Calculated properties

Formula & Space group & Case & Functional & Remark & Result \\
\hline
W$_{2}$Co$_{2}$CSe & Pmn2$_{1}$, No. 31 & - & DFT (PBEsol) & - & V/N 11.8 Å³/atom \\
ordered HgS$_{0.25}$Te$_{0.75}$ & Pmm2, No. 25 & neutral H at an interstitial site (H$_{i}$), 32-atom supercell, referenced to the pure elements & DFT (PBEsol) & doubtful & formation energy 0.50 eV \\
Zn$_{3}$Ta$_{2}$O$_{8}$ & C2/c, No. 15 & neutral Ta-on-Zn antisite (Ta$_{Zn}$) (site 1 of 2), 26-atom supercell, referenced to the pure elements & DFT (PBEsol) & - & formation energy 1.71 eV \\
AlB$_{2}$P$_{3}$ & I$\bar{4}$m2, No. 119 & - & r2SCAN+rVV10 & doubtful & conduction-band effective mass 0.34 m_0 \\
ordered Sn$_{0.5}$Si$_{0.5}$O$_{2}$ & Cmmm, No. 65 & In-on-Sn substitution (In$_{Sn}$), on 1 of 4 sublattice sites & PBE+D3 & doubtful: it includes the strain energy of another functional's geometry & energy of substitution 1.96 eV \\
L12 Pt3Fe & Pm-3m & (111) surface, 8.9 Å film & r2SCAN meta-GGA & not the ground state; doubtful: it includes the strain energy of another functional's geometry & E$_{surf}$ 1.71 J m⁻² \\
zinc disulfide & Pa$\bar{3}$, No. 205 & (001) facet, film thickness 9.0 Å & DFT (PBE) & - & mean nearest-neighbour distance 2.209 Å; slab thickness d between the centres of the outermost atoms 7.408 Å; closest atom–atom distance 2.080 Å \\
ordered BeSe$_{0.25}$S$_{0.75}$ & P$\bar{4}$3m, No. 215 & - & DFT (PBE) & - & V/N 15.3 Å³/atom \\
B2GaAl2P5 & R3m & - & PET-MAD-S 1.6 (machine-learned potential) & - & c$_{44}$ 60.99 GPa; highest Γ-point phonon frequency of the simulation cell 719.3 cm^-1 \\
thiospinel ZnCo$_{2}$S$_{4}$ & - & neutral Co monovacancy (V$_{Co}$), 28-atom supercell, referenced to the pure elements & DFT (PBEsol) & doubtful: it includes the strain energy of another functional's geometry & formation energy 3.38 eV \\
SnGeSi$_{4}$ & P3m1, No. 156 & (11$\bar{2}$0) facet, slab thickness 4.0 Å, H-passivated & PET-OMat-S (machine-learned potential) & - & surface formation energy with respect to the bulk and H$_{2}$ molecules 0.092 J m⁻² \\
In$_{2}$BAs$_{3}$ & Imm2, No. 44 & (100) facet, film thickness 7.8 Å & DFT (PBEsol) & - & E$_{surf}$ 0.43 J m⁻² \\